DFT results

| crystal | space group | system | method | theoretical energy gap between occupied and unoccupied states [eV] |
|---|---|---|---|---|
| C | P6/mmm | - | HSE12s | 0.000 |
| Sn₇Ge₉ | P3m1 | neutral Ge vacancy (site 9 of 9), 48-site supercell | HSE06 | 0.000 |
| Rb₂MnF₅ | P4/mmm | neutral H interstitial defect, 32-site supercell | HSE06 | 0.000 |
| Ga4Al3P7 | Imm2 | neutral P-on-Al antisite (site 1 of 2), 28-atom cell | LC-ωPBE | 3.566 |